First-principles data

In₄NAs₃ (R3m), (101̄0) plane strained biaxially by +1.2% | LDA | density of states within about 0.2 eV of the Fermi energy 0.111 states/eV per atom | strain energy 2.361 meV per atom | average in-plane stress (σxx + σyy)/2 (tensile > 0) 1.316 GPa